double perovskite La2MgTiO6
functional: DD-RSH-CAM with spin-orbit coupling
computed bandgap: 6.21 eV

Cu2ZnSiS4 (Pc, #7)
functional: r2SCAN
enthalpy of formation: -0.68 eV/atom

MgNi2Sb(110) slab (Fm-3m, #225), no spin
functional: r2SCAN
surface formation energy: 0.85 J/m²

CaFeTeO6(001) slab (C2, #5)
functional: HSE06, as a correction to r²SCAN+rVV10
IP (HSE06): 5.59 eV
EA (HSE06): 3.52 eV

wurtzite-derived Zn3MoN4
functional: QSGW
computed bandgap: 3.84 eV

Ag5Au2Al (Pbam, #55)
functional: r2SCAN
G: 28 GPa
modulus of elasticity: 78 GPa

HgTe (F-43m)
functional: r²SCAN+rVV10
mass density: 7.83 g cm⁻³
E_coh: 1.76 eV/atom
N(EF): 0.005 per eV per atom
measured: density 8.17 g/cm³, cohesive energy 1.64 eV per atom

Na3U4O12 (Im-3, #204)
functional: r2SCAN
remark: the magnetic order is undecided
largest atom-resolved magnetic moment: 0.69 μB
μ0M: 0.00 T
magnitude of the spin polarization at the Fermi level: 0.00 %

V3Te2 (I4/mmm)
functional: r2SCAN
remark: the magnetic order is undecided
total magnetic moment per atom: 0.32 μB per atom

MgMnSi2O6(010) slab (C2/c, #15)
functional: r²SCAN+U
surface formation energy: 1.08 J/m²

W2Si(101) slab (Fddd, #70)
functional: PBEsol
WF: 4.67 eV

PbNiIO6 (P312, #149)
functional: HSE06
static dielectric constant: 17.6

GdTl (P4/mmm), (211) surface
functional: r2SCAN
WF: 3.34 eV

K2EuWO4(PO4) (Ibca, #73)
functional: r2SCAN
bulk modulus B: 53 GPa

Ruddlesden-Popper Sr3Cr2O7 (I4/mmm, #139)
functional: HSE06
computed bandgap: 2.39 eV

Be8Sn7SiAs16(102) slab (I-4, #82)
functional: r2SCAN
remark: may be polar
surface formation energy: 0.89 J/m²